DFT results

Calculations on the breaking of the silicon-silicon bond in SiH2(SiH3)-SiH3 (a molecular model of silicon) by the HF2⁻ ion in water (6 additional explicit water molecules, 1 M etchant, associative mechanism) with ωB97M-V/C-PCM//B3LYP-D4 (remark: this method missed its lab check) yield a Gibbs free energy of the reactant complex relative to the separated reactants at 25 °C of 41.7 kJ/mol, a Gibbs free energy change at 25 °C from the separated reactants to transition state 1 (Si-F bond-forming step) of 89.2 kJ/mol, a ΔG of the first intermediate (adduct) vs. separated reactants at 25 °C of 69.7 kJ/mol, a Gibbs free energy change at 25 °C from the separated reactants to the second intermediate, with the bond broken and a new group bonded to the central atom of 102.8 kJ/mol, a Gibbs free energy of intermediate 3 (bond cleaved, new group on the central atom) relative to the separated reactants at 25 °C of 105.2 kJ/mol and a ΔG_PC relative to isolated reactants (T = 25 °C) of -53.6 kJ/mol.